Simulation summary

With r²SCAN, we obtain for Li8CdTl3 (Cm) an atomic volume of 19 Å3/atom.